Simulation summary

Li2CdSnSe4 (space group Pna21) | r2SCAN+rVV10 | bulk elastic modulus 34 GPa
Ag2CdSiTe3S (space group Cm) | r2SCAN+rVV10 | bulk elastic modulus 47 GPa
ordered Mg0.5Cd0.5Se (space group Pna2_1) | r2SCAN+rVV10 | bulk elastic modulus 52 GPa
NiGaSi (space group F-43m) | DFT-r2SCAN | bulk elastic modulus 151 GPa
ScZrRu2 (space group Fm-3m) | DFT-r2SCAN | bulk elastic modulus 177 GPa
Ba2PdGe3 (space group Fmmm) | DFT-r2SCAN | bulk elastic modulus 55 GPa
Zr8C4O3 (space group C2/m) | DFT-PBEsol | bulk elastic modulus 207 GPa
Cr3Si4 (space group I4/mmm) | DFT-PBEsol | bulk elastic modulus 219 GPa
Ta4Ni2N (space group Fd-3m) | DFT-r2SCAN | bulk elastic modulus 260 GPa
KCu2S3 (space group P2_1/c) | DFT-r2SCAN | bulk elastic modulus 23 GPa
Al5Se8 (space group F-43m) | DFT-PBEsol | bulk elastic modulus 57 GPa
Mg6Pt5Cu (space group P2/m) | DFT-r2SCAN | bulk elastic modulus 124 GPa
Hf2ZrAs (space group P4_2/n) | DFT-r2SCAN | bulk elastic modulus 135 GPa
Ru2VIn (space group Fm-3m) | DFT-r2SCAN | bulk elastic modulus 231 GPa
Mg3Ru2O7 (space group Cmc2_1) | DFT-r2SCAN | bulk elastic modulus 182 GPa
TbNi4B (space group P6/mmm) | DFT-r2SCAN | bulk elastic modulus 175 GPa
Al8C5N (space group R-3m) | DFT-r2SCAN | bulk elastic modulus 162 GPa
KSmF4 (space group Pnma) | DFT-r2SCAN | bulk elastic modulus 69 GPa
CaY5 (space group Cm) | DFT (LDA) | bulk elastic modulus 39 GPa
Sc3SiS2 (space group C2/m) | r2SCAN+rVV10 | bulk elastic modulus 95 GPa
Ge3Te4 (space group R-3m) | DFT-r2SCAN | bulk elastic modulus 29 GPa
Bi7RhSi8O28 (space group P1) | DFT-r2SCAN | bulk elastic modulus 94 GPa
Ba3BP3O12 (space group Ibca) | DFT-r2SCAN | bulk elastic modulus 66 GPa
Mo2Ge2C (space group P6_3/mmc) | DFT-r2SCAN | bulk elastic modulus 178 GPa